r²SCAN+D3(BJ) run on InGa6Sb7 (space group Cm, monoclinic), neutral V_Ga center (site 4 of 6), 42-atom cell (remark: doubtful: the moment doesn't fit the electron count, so bands are partly filled on this k-mesh) finished: cell spin magnetic moment = 0.800 μ_B, maximum local spin moment = 0.142 μ_B
rev-vdW-DF2 run on Mg4STe3 (space group Pmn21), Au substituting for Mg (site 3 of 3), 1 in 16 finished: cell spin magnetic moment = 0.998 μ_B, maximum local spin moment = 0.187 μ_B
hybrid DFT (HSE06) run on Ti3AgTe6 (space group R-3), (11-20) surface, 6.6 Å film finished: calculated band gap = 0.00 eV
HISS run on Ba3Hf3AsP5 (space group Cm, monoclinic) finished: mean atomic volume = 24.8 Å³ per atom